First-principles data

formula	space group	case	functional	remark	result	experiment
ordered Sn0.25Si0.75O2	Cmmm	point defect As_O (next to 3 Si), 1 in 32	DFT-PBEsol	-	a-axis length 6.076 Å; unit-cell edge length b 6.475 Å; lattice parameter c 5.701 Å; average distance from the impurity site to the 3 nearest atoms 2.216 Å; volumetric strain based on volume per atom 5.221 %	-
L12 Ni3Fe	Pm-3m	(111) surface, 6.1 Å film	DFT-PBE	-	net spin moment 1.29 μB per atom	-
YSc2N3	I4/mmm	(110) face, 6.9 Å film	DFT-PBEsol	-	E_surf 1.13 J m⁻²	-
BeBr2	P3121	neutral Br interstitial, 27-atom cell	DFT-r2SCAN	-	total spin moment per cell 1 Bohr magnetons; maximum site-projected spin moment 0.357 Bohr magnetons	-
low quartz (silicon dioxide)	-	(0001) face, 9.1 Å film	DFT-r2SCAN	doubtful: it includes the strain energy of another functional's geometry	E_surf 2.57 J m⁻²	SiO2 (quartz, P3121): mean surface energy 0.78 J/m² (powder)
ordered GaAs0.8Sb0.2	Cm	point defect Ga_As^× (site 2 of 4), 30-atom cell	DFT-r2SCAN	-	calculated widest band gap in the vicinity of the Fermi level 0.553 eV; calculated energy gap between occupied and unoccupied states 0.000 eV	-
Cd3SSe2	I-4m2	(100) face, 6.5 Å film	revPBE	doubtful: it includes the strain energy of another functional's geometry	E_surf 0.31 J m⁻²	-
Al4Mg	P-1	-	DFT-PBEsol	-	a-axis length 2.898 Å; unit-cell edge length b 5.000 Å; lattice parameter c 6.488 Å; crystallographic density Dx 2.541 g/cc; average nearest-neighbor distance ⟨dNN⟩ 2.844 Å; shortest nearest-neighbor distance 2.830 Å	-
ordered Mg0.5Zn0.5S0.5Se0.5	P3m1	point defect V_Se^× (next to 4 Mg), 48-atom cell	HSEsol	-	calculated widest band gap in the vicinity of the Fermi level 1.871 eV; calculated energy gap between occupied and unoccupied states 1.871 eV	-
GeSi9	Cm	neutral Si vacancy (site 9 of 9), 30-atom cell, Si-rich	DFT-PBEsol	-	formation energy 3.15 eV	-
Mo2W	Fmmm	(001) face, 13.3 Å film	DFT-PBEsol	-	E_vac − EF 4.66 eV	-
GaIn2P3	I-4m2	(100) face, 4.0 Å film	DFT-PBE	doubtful: it includes the strain energy of another functional's geometry	E_surf 0.51 J m⁻²	-
S (sulphur)	P3121	-	PBE+D3(BJ)	doubtful	a-axis length 4.328 Å	-
Cu2AgCo	P3m1	-	r2SCAN+rVV10	-	mean density of states in a window of roughly ±0.4 eV centred on EF 0.461 states/eV per atom; spin polarisation near the Fermi level -39.46 %; maximum site-projected spin moment 2.065 Bohr magnetons	-
Hf4CN2	I-4m2	-	DFT-PBE	-	crystallographic density Dx 13.11 g/cc; average nearest-neighbor distance ⟨dNN⟩ 2.242 Å; average nearest-neighbor distance around N (CN = 6) 2.269 Å; average nearest-neighbor distance around C (CN = 6) 2.286 Å	-
ordered BeZn3S3Te0.5Se0.5	Pm	point defect Bi_S (site 4 of 6), 1 in 12	DFT-PBE	doubtful	total spin moment per cell 0.384 Bohr magnetons; maximum site-projected spin moment 0.108 Bohr magnetons	-
CsCl-type cesium iodide	Pm-3m	(110) face, 13.2 Å film	DFT-PBE	-	ionization potential (IP) 4.95 eV	CsI (Pm-3m): ionisation energy 6.45 eV (photoelectric threshold)
Zr2HfN3	Immm	-	PET-OMat-S (machine-learned potential)	-	isotropic shear modulus μ (Hill approximation) 131.0 GPa; isotropic Young's modulus in the Voigt–Reuss–Hill (VRH) scheme 332.8 GPa; νH 0.270; longitudinal acoustic velocity (polycrystalline average) 6.684 km/s; polycrystalline shear wave velocity 3.751 km/s; Debye temperature from elastic constants 543.2 K	-
SnTiSSe3	Pm	freestanding sheet, 1 layer	r2SCAN+D3(BJ)	-	mean density of states in a window of roughly ±0.2 eV centred on EF 0.174 states/eV per atom	-
zinc-blende GaAs	F-43m	(110) surface, 6.0 Å film	DFT-r2SCAN	doubtful: it includes the strain energy of another functional's geometry	E_surf 0.76 J m⁻²	surface energy 0.86 J/m² (zinc-blende, (110) face)
ZnMg2O3	Immm	point defect V_Zn^×, under +1.5% of biaxial strain in the (001) plane ({110} on the underlying cubic axes), 30-atom cell	DFT-PBEsol	-	average displacement of first-nearest-neighbor atoms away from the defect site 0.130 Å; maximum host-atom displacement 0.177 Å	-
BN (boron nitride)	F-43m	(110) face, 5.1 Å film	revTPSS	-	E_surf 2.80 J m⁻²	-
YLa	R3m	(11-20) face, 5.5 Å film	rev-vdW-DF2	-	mean density of states in a window of roughly ±0.2 eV centred on EF 2.023 states/eV per atom	-
Ga3Te4	I41/amd	point defect Ge_Ga (6-fold site), 1 in 12	DFT-r2SCAN	-	mean density of states in a window of roughly ±0.4 eV centred on EF 0.261 states/eV per atom	-
PbCa2BaO	P4/mmm	point defect V_Ba^×, 30-atom cell, from the pure elements	MACE-MPA-0+D3(BJ) (machine-learned potential)	-	formation energy 2.02 eV	-
SnAgNa2	P63/mmc	(10-10) face, 4.2 Å film	DFT-PBE	-	E_vac − EF 2.88 eV	-
NiCo2Ir	-	(100)-oriented film, about 10 Å thick ({100} on the underlying tetragonal axes), with Pt for the outermost Co	DFT-r2SCAN	-	net spin moment 1.25 μB per atom	-
PtNi	R-3m	(11-20) face, 5.4 Å film	revPBE	-	E_surf 2.14 J m⁻²	-
ReMoS4	Pm	freestanding sheet, 1 layer	PBE+D3(BJ)	-	average nearest-neighbor distance ⟨dNN⟩ 2.389 Å; vertical distance between the top and bottom atoms 3.305 Å; a-axis length 3.100 Å; unit-cell edge length b 5.493 Å	-
ZrWS4	P-6m2	point defect W_i^×, 24-atom cell, from the pure elements	vdW-DF	doubtful: it includes the strain energy of another functional's geometry	formation energy 1.43 eV	-
Zr2CN	R-3m	point defect O_i^×, 28-atom cell, from the pure elements	DFT-PBEsol	-	formation energy -0.31 eV	-
CuAu-ordered GaAlAs2	P-4m2	neutral Cu interstitial, 32-atom cell, from the pure elements	MACE-MPA-0+D3(BJ) (machine-learned potential)	-	formation energy 1.20 eV	-